Within r²SCAN, a (100) slab of cubic Hf3TaN (space group Pm-3m, cubic) is found to have a surface energy of 1.99 J/m^2.
A (311) slab of G-phase Nb6Co16Ge7 was studied in r²SCAN, where its surface energy equals 2.31 J/m^2.
Within r²SCAN, a (10-1) slab of monoclinic TiTaN (space group P2/m, monoclinic) is found to have a surface energy of 2.82 J/m^2.
Within r²SCAN, the (11-22) surface of Zr5Sb3O (space group P63/mcm) is found to have a surface energy of 0.96 J/m^2.
Within r²SCAN, a (10-2) slab of monoclinic FeCo6In3 (space group P21/m, monoclinic) is found to have a surface energy of 1.35 J/m^2.
Within r²SCAN+rVV10, the (110) surface of Rh3Te2 (space group Cmcm) is found to have a surface energy of 0.96 J/m^2.
A (11-20) slab of rhombohedral In4SnSe8 (space group R3m, rhombohedral) was studied in r²SCAN+rVV10, where its surface energy equals 0.44 J/m^2.
Within r²SCAN+rVV10, a (103) slab of tetragonal Ni2Te (space group P4/nmm, tetragonal) (no spin) (remark: perhaps lowered by a distortion) is found to have a surface energy of 0.65 J/m^2.
Within r²SCAN, a (10-12) slab of trigonal SrCa2O3 (space group P-3m1, trigonal) is found to have a surface energy of 0.69 J/m^2.
Within r²SCAN+rVV10, a (010) slab of orthorhombic Mg2Al2O5 (space group Ima2, orthorhombic) (remark: perhaps lowered by a distortion) is found to have a surface energy of 1.67 J/m^2.
Within r²SCAN, a (0001) slab of hexagonal Ti6ZnGa (space group P-6m2, hexagonal) is found to have a surface energy of 1.61 J/m^2.
Within r²SCAN, a (110) slab of α-Ta is found to have a surface energy of 2.57 J/m^2. In the lab, Ta (Im-3m) shows a mean surface energy of 2.5 J/m² (solid-vapor, at the melting point).
Within r²SCAN, a (130) slab of orthorhombic Ca2BeP2 (space group Cmc21, orthorhombic) is found to have a surface energy of 0.84 J/m^2.
A (001) slab of tetragonal Sc4Mn4Si7 (space group I4/mmm, tetragonal) was studied in r²SCAN, where its surface energy equals 1.74 J/m^2.
Within r²SCAN, the (001) surface of La4CoSn8 (space group Pmm2) is found to have a surface energy of 0.89 J/m^2.
A (011) slab of triclinic MnSc8Al7F48 (space group P-1, triclinic) was studied in r²SCAN, where its surface energy equals 0.74 J/m^2.
A (0001) slab of trigonal Tl4V2O7 (space group P-3m1, trigonal) was studied in r²SCAN, where its surface energy equals 0.21 J/m^2.
Within r²SCAN, a (100) slab of monoclinic InWO4 (space group P2/c, monoclinic) (remark: perhaps lowered by a distortion) is found to have a surface energy of 0.19 J/m^2.
Within PBEsol, the (001) surface of La4Ir (space group Pbcm) is found to have a surface energy of 0.72 J/m^2.
A (130) slab of orthorhombic ZrPdGa2 (space group Cmcm, orthorhombic) was studied in r²SCAN, where its surface energy equals 1.47 J/m^2.
Within r²SCAN, the (30-31) surface of Co3Si (space group P63/mmc) is found to have a surface energy of 1.99 J/m^2.
A (230) slab of orthorhombic ordered Mg0.75Zn0.25S (space group Pmn21, orthorhombic) was studied in r²SCAN+rVV10, where its surface energy equals 0.70 J/m^2.
Within r²SCAN, a (001) slab of orthorhombic Ca2Cu2Ga (space group Immm, orthorhombic) is found to have a surface energy of 0.75 J/m^2.
A (121) slab of tetragonal TlBC4N4 (space group I41/a, tetragonal) was studied in r²SCAN+rVV10, where its surface energy equals 0.24 J/m^2.
A (104) slab of orthorhombic Pb5Bi3 (space group Amm2, orthorhombic) was studied in r²SCAN+rVV10 (remark: perhaps lowered by a distortion), where its surface energy equals 0.46 J/m^2.
The (1-11) surface of FeGa8(BF3)(BF4)7 (space group P1) was studied in r²SCAN, where its surface energy equals 0.13 J/m^2.
Within r²SCAN, a (211) slab of cubic Nb6IrAu (space group Pm-3, cubic) is found to have a surface energy of 2.56 J/m^2.
A (0001) slab of rhombohedral MgPdF6 (space group R-3, rhombohedral) was studied in r²SCAN+rVV10, where its surface energy equals 0.84 J/m^2.
Within r²SCAN+rVV10, a (110) slab of orthorhombic Ni2Ir (space group Cmcm, orthorhombic) is found to have a surface energy of 2.99 J/m^2.
The (110) surface of Er3InS6 (space group Cmc21) was studied in r²SCAN, where its surface energy equals 0.55 J/m^2.
Within r²SCAN+rVV10, a (0001) slab of trigonal ZnWB4C16N16 (space group P-3m1, trigonal) is found to have a surface energy of 0.23 J/m^2.
The (100) surface of Mg2ZrIr3 (space group Cmmm) was studied in r²SCAN, where its surface energy equals 2.09 J/m^2.